Computed values

Compound & Symmetry & Case & Functional & Remark & Result \\
\hline
molybdenum (Mo) & Im-3m & ordered substitutional alloy with Pt occupying 1/16 of the Mo sites, neutral Mo15Pt cell of symmetry Pm-3m, in tension along [100], other stresses relaxed & RPBE & - & true stress at 1% elongation 2.83 GPa; true stress at 2.5% elongation 6.72 GPa; true stress at 5% elongation 12.3 GPa; true stress at 7.5% elongation 16.4 GPa; true stress at 10% elongation 18.8 GPa; true stress at 11.2% elongation 19.1 GPa \\
Co & P63/mmc & in uniaxial strain normal to (0001), lateral lattice held & PBEsol & past the first instability in PBEsol & true stress at 30% elongation 40.5 GPa \\